{"compound": "La2GaGe3", "space_group": "C2", "method": "r2SCAN+SOC", "volume [Å³ per atom]": 23.8}
{"compound": "Cs2Au2HfSe3S", "space_group": "P1", "method": "r2SCAN meta-GGA", "remark": "without LO-TO splitting", "highest zone-center phonon [cm⁻¹]": 342}
{"compound": "RbNaLi2Se2", "space_group": "P4mm", "method": "PET-OMat-S (machine-learned potential)", "remark": "without LO-TO splitting", "highest zone-center phonon [cm⁻¹]": 381}
{"compound": "Zn4SSeTe2", "space_group": "I-42m", "method": "r2SCAN meta-GGA", "hole mass (harmonic mean over directions) [m_e]": 0.269, "highest zone-centre vibration of the computed cell [cm⁻¹]": 275.4}
{"compound": "KSnO3", "space_group": "P4mm", "method": "r2SCAN meta-GGA", "density of states within about 0.2 eV of the Fermi level [states/eV per atom]": 1.270, "Drude plasma energy (mean over directions) [eV]": 2.141, "Drude plasma energy (in the basal plane) [eV]": 2.614, "Drude plasma energy (along c) [eV]": 0.301, "resistivity times mean free path, ρλ (mean over directions) [10⁻¹⁶ Ω m²]": 19.80, "resistivity times mean free path, ρλ (in the basal plane) [10⁻¹⁶ Ω m²]": 13.70}
{"compound": "Y2Pt2Cu", "space_group": "Immm", "method": "DFT (PBEsol)", "bulk modulus [GPa]": 127}
{"compound": "Te2As2S", "space_group": "R-3m", "system": "P = 4 GPa", "method": "rev-vdW-DF2", "remark": "without LO-TO splitting", "highest zone-center phonon [cm⁻¹]": 230}
{"compound": "Ba2Ca2P2O", "space_group": "I4/mmm", "method": "MACE-MPA-0 (machine-learned potential)", "elastic constant C44 [GPa]": 23.78, "Poisson's ratio (Hill average)": 0.223, "longitudinal speed of sound in a polycrystal [km/s]": 4.670, "transverse speed of sound in a polycrystal [km/s]": 2.788, "elastic Debye temperature [K]": 309.7}
{"compound": "Mg2TaO3", "space_group": "P-3m1", "method": "DFT (PBEsol)", "formation energy [eV per atom]": -2.32}
{"compound": "CaCo2O6", "space_group": "P-31m", "method": "MACE-MPA-0 (machine-learned potential)", "remark": "doubtful: it relaxed to a cell whose proportions differ from the given one's by over 8%", "bulk modulus [GPa]": 100}
{"compound": "Cu2GeTe3", "space_group": "Imm2", "system": "-2.25% [001] uniaxial strain", "method": "HSE06 hybrid DFT", "density of states within about 0.2 eV of the Fermi level [states/eV per atom]": 0.069}
{"compound": "Rb2TiCl4Br2", "space_group": "I4/mmm", "system": "(001) plane strained biaxially by +0.8%", "method": "r2SCAN+rVV10", "energy relative to the unstrained cell [meV/atom]": 0.258, "mean in-plane stress, positive in tension [GPa]": 0.182}